K3CrRh2Se6 (C2/m) | r²SCAN shifted to the HSE06 gap | refractive index at long wavelengths: 2.90 | electronic permittivity: 8.41 | refractive index at 589 nm: 3.63 | birefringence at long wavelengths: 0.521 | birefringence at 589 nm: 0.928 | onset of direct absorption at 1 per μm: 2.20 eV
NbIr5 (Cmmm) | DFT (r2SCAN) | elastic constant (C11): 561 GPa | elastic constant (C12): 244 GPa | elastic constant (C13): 235 GPa | elastic constant (C22): 554 GPa | elastic constant (C23): 228 GPa | elastic constant (C33): 563 GPa
HfCu4Zn8 (I4/mmm) | DFT (r2SCAN) | colour CIELAB (L*): 81 | colour CIELAB (a*): 7 | colour CIELAB (b*): 10 | colour CIELAB (C*): 12
Ag2CuSnSe3S (Cm) | r²SCAN+rVV10 | volume: 24.1 Å³/atom